hexagonal ordered Zr0.5Ti0.5N (No. 187), (11-20)-oriented surface, 4.6 Å film / PBEsol / near-Fermi-level density of states (DOS, window half-width ≈ 0.2 eV): 0.646 states/eV per atom
ordered Cd0.5Zn0.5S, (11-20)-oriented film, about 8 Å thick (on the ordered crystal's own axes), with Se for the outermost S / HSE06@PBE / ionization energy: 6.7 eV
monoclinic RuNiSi4 (No. 12) / PET-OMat-S (machine-learned potential) / ΔE_f: -0.4 eV per atom
monoclinic Sn2Ge2SSe3 (No. 6) / HSE06 / computed largest gap near E_F: 1.338 eV / computed energy gap between occupied and unoccupied states: 1.338 eV
SnPtS4 (P-3m1), Sb substituting for Sn, under +2% of biaxial strain in the (0001) plane, 1 in 4 / revPBE / computed energy gap between occupied and unoccupied states: 0.000 eV
trigonal PdPtTe2 (No. 164) / PET-OMAD-S (machine-learned potential) / VRH shear modulus G: 23.30 GPa / Hill Young's modulus E_H: 65.49 GPa / second-order elastic constant C11: 144.1 GPa / second-order elastic constant C12: 105.8 GPa / second-order elastic constant C13: 89.81 GPa / second-order elastic constant C33: 179.3 GPa
sanmartinite (ZnWO4), (0 0 1)-oriented surface, 5.0 Å film / PBE / ionization energy: 7.8 eV
monoclinic ordered Ge1.5Si1.5N4 (No. 9), neutral N monovacancy (site 8 of 8), 28-atom cell / WC (remark: doubtful) / net spin magnetisation per cell: 0.500 μB / maximum spin magnetic moment on a single atom: 0.138 μB
tetragonal Mg2CdZnO4 (No. 99), Al-on-Zn substitution, 1 in 4 / PBE+D3(BJ) / computed largest gap near E_F: 0.228 eV / computed energy gap between occupied and unoccupied states: 0.000 eV
Mo, substitutional Mn dopant, 1 in 32 / PET-OMat-S (machine-learned potential) / ΔE_sub: 0.5 eV
TiNbAlC (P-6m2), (11-20) surface, 7.6 Å film / PBEsol / work function: 3.5 eV
ZrTaVSi6 (P2) / MS2 (remark: doubtful: it includes the strain energy of another functional's geometry) / enthalpy of mixing ΔH_mix from the C222 end members ZrTa2Si6 and ZrV2Si6: 6.806 meV per atom
rhombohedral GaAlO3 (No. 148), (0001)-oriented surface, 4.4 Å film / LDA / conduction band minimum below the vacuum level: 3.5 eV
HfS2, I-on-S substitution in a sheet, 1 in 24 / LDA (remark: doubtful) / work function: 5.4 eV
trigonal Se (No. 152), substitutional P dopant, 1 in 27 / PBE (remark: doubtful: the k-mesh, or the interpolation on it, may be too coarse) / lattice constant c: 5.047 angstrom / volumetric strain based on volume per atom: -3.752 %
beta-Bi2Ti4O11, neutral Bi monovacancy, 34-atom cell, from the pure elements / r2SCAN (remark: doubtful: it includes the strain energy of another functional's geometry) / energy of formation: 6.8 eV